Computed values

Calculations on an Al atom (in CH3AlClO3; bonded to C and Cl, and to 3 O of the surface) of the adsorbed product of the step O-AlMeCl* + O3 → O-AlCl(CH2-OOOH)* (earlier: AlMe2Cl monomer binds at O-H and loses Me as CH4) on hydroxylated α-Al2O3(0001), with 15.3 bridging OH per nm² (coverage 0.73 per nm²) with PBEsol ΔSCF on r2SCAN+rVV10 geometries (remark: its lab check passed, but had no case like this; its calibration, in a metal, may not carry over; the product may have lower forms) yield a core-level Al 2p3/2 binding energy (from the vacuum level of the adsorbate-free surface, calibrated to one measured line) of 77.82 eV. With PBEsol ΔSCF on r2SCAN+rVV10 geometries, we obtain for an Al atom (in CH3AlCl; bonded to C and Cl, and to 2 O of the surface) of the adsorbed product of the step O-H* + AlMe2Cl → O-AlMeCl* + CH4 on hydroxylated monoclinic ZrO2(-111), with 4.5 bridging OH per nm² (coverage 0.75 per nm²) (remark: its lab check passed, but had no case like this; its calibration, in a metal, may not carry over; the product may have lower forms) a core-level Al 2p3/2 binding energy (from the vacuum level of the adsorbate-free surface, calibrated to one measured line) of 77.91 eV. Calculations on an Al atom (bonded to 3 C, and to O of the surface) of intact adsorbed AlEt3 on bare TiO2 anatase (101) surface (adsorbed at an areal density of 0.86/nm²) with HSE06 ΔSCF on r2SCAN+rVV10 geometries (remark: its lab check passed, but had no case like this; its calibration, in a metal, may not carry over; at best metastable, as a reacted form is lower) yield a core-level Al 2p3/2 binding energy (from the vacuum level of the adsorbate-free surface, calibrated to one measured line) of 77.50 eV. With HSE06 ΔSCF on r2SCAN+rVV10 geometries, we obtain for a surface Al atom (bonded to 3 N, and to N of the adsorbate; 0.1 Å above the adsorbate-free surface's top heavy atom) beside intact adsorbed SiMe3(NHSiMe3) on bare, unpassivated (10-10) AlN (adsorbed at an areal density of 0.59/nm²) (remark: its lab check passed, but had no case like this; its calibration, in a metal, may not carry over; at best metastable, as a reacted form is lower) a core-level Al 2p3/2 binding energy (from the vacuum level of the adsorbate-free surface, calibrated to one measured line) of 77.86 eV. With r2SCAN ΔSCF on r2SCAN+rVV10 geometries, we obtain for an Al atom (in C4H10AlO; bonded to O and C, and to 2 N of the surface) of the adsorbed product of the step N-H* + AlMe2(OiPr) → N-AlMe(OiPr)* + CH4 on TiN(111) with a full NH adlayer extending the nitrogen sublattice (adsorbed at an areal density of 1.08/nm²) (remark: its lab check passed, but had no case like this; an idealized termination; its calibration, in a metal, may not carry over; the product may have lower forms; the hole is probably overscreened in this small cell) a core-level Al 2p3/2 binding energy (from the Fermi level, calibrated to one measured line) of 73.43 eV. Calculations on a surface Al atom (bonded to 8 Al, and to N of the adsorbate; 0.1 Å above the adsorbate-free surface's top heavy atom; one of 2 alike) beside intact adsorbed N2O on Al(111) (clean surface) (adsorbed at an areal density of 0.91/nm²) with r2SCAN ΔSCF on r2SCAN+rVV10 geometries (remark: its lab check passed, but had no case like this; at best metastable, as a reacted form is lower) yield a core-level Al 2p3/2 binding energy (from the Fermi level, calibrated to one measured line) of 72.99 eV, a core-level Al 2p3/2 binding-energy shift (relative to the substrate's own line) of 0.34 eV, an initial-state part of the Al 2p3/2 shift (relative to the substrate's own line) of 0.33 eV and a final-state (screening) part of the Al 2p3/2 shift (relative to the substrate's own line) of 0.01 eV. With PBEsol ΔSCF on r2SCAN+rVV10 geometries, we obtain for a surface Al atom (bonded to 6 Ru and 3 Al, and to C and 2 Co of the adsorbate; level with the adsorbate-free surface's top heavy atom) beside intact adsorbed dicobalt hexacarbonyl tert-butylacetylene on bare RuAl(110) (coverage 1.00 per nm²) (remark: its lab check passed, but had no case like this; partly dissociated, with a bond stretched by over 18%; its calibration, in a metal, may not carry over; at best metastable, as a reacted form is lower) a core-level Al 2p3/2 binding energy (from the Fermi level, calibrated to one measured line) of 72.15 eV. Calculations on an Al atom (in CH3AlClO3; bonded to C and Cl, and to 2 O of the surface) of the adsorbed product of the step O-AlMeCl* + O3 → O-AlCl(CH2-OOOH)* (earlier: AlMe2Cl monomer binds at O-H and loses Me as CH4) on α-cristobalite SiO2(101) with 4.9 single silanols per nm² (coverage 0.61 per nm²) with HSE06 ΔSCF on r2SCAN+rVV10 geometries (remark: its lab check passed, but had no case like this; its calibration, in a metal, may not carry over; the product may have lower forms) yield a core-level Al 2p3/2 binding energy (from the vacuum level of the adsorbate-free surface, calibrated to one measured line) of 80.21 eV. Calculations on an Al atom (in C4H10Al; bonded to 2 C, and to O of the surface) of reacted AlEt3 (split into C4H11AlO (with OH from the slab, with no bond to the surface) and C2H5 (on Si)) on Si0.5Ge0.5(100), with OH on each dimer's Si and H on its Ge, on alternate sides of the row (coverage 0.82 per nm²) with PBEsol ΔSCF on r2SCAN+rVV10 geometries (remark: its lab check passed, but had no case like this; one random arrangement of the alloy; its calibration, in a metal, may not carry over; other products may be lower) yield a core-level Al 2p3/2 binding energy (from the vacuum level of the adsorbate-free surface, calibrated to one measured line) of 78.34 eV. Calculations on an Al atom (in C2H6Al; bonded to 2 C, and to 2 Ge of the surface) of the adsorbed product of the step AlMe3 → AlMe2* + Me* on pristine p(2×2)-reconstructed Ge(100) with buckled dimers (adsorbed at an areal density of 0.78/nm²) with HSE06 ΔSCF on r2SCAN+rVV10 geometries (remark: its lab check passed, but had no case like this; its calibration, in a metal, may not carry over; the product may have lower forms) yield a core-level Al 2p3/2 binding energy (from the vacuum level of the adsorbate-free surface, calibrated to one measured line) of 77.17 eV. Calculations on an Al atom (bonded to C and 2 Cl, and to Si of the surface) of intact adsorbed AlMeCl2 on pristine NiSi(010) in the Pnma setting with b as the smallest lattice parameter (adsorbed at an areal density of 0.89/nm²) with RPBE ΔSCF on r2SCAN+rVV10 geometries (remark: its lab check passed, but had no case like this; the thin slab distorts; the surface is metastable, as it has a lower form; its calibration, in a metal, may not carry over; at best metastable, as a reacted form is lower) yield a core-level Al 2p3/2 binding energy (from the Fermi level, calibrated to one measured line) of 73.51 eV. With HSE06 ΔSCF on r2SCAN+rVV10 geometries, we obtain for an Al atom (in AlClHO; bonded to O and Cl, and to 2 O of the surface) of the adsorbed product of the step O-AlMeCl* + H2O → O-AlCl(OH)* + CH4 (earlier: AlMe2Cl monomer binds at O-H and loses Me as CH4) on surface-hydroxylated m-HfO2(-111) (2.3 OH_t and 2.3 OH_br per nm²) (adsorbed at an areal density of 0.76/nm²) (remark: its lab check passed, but had no case like this; its calibration, in a metal, may not carry over; the product may have lower forms) a core-level Al 2p3/2 binding energy (from the vacuum level of the adsorbate-free surface, calibrated to one measured line) of 79.57 eV.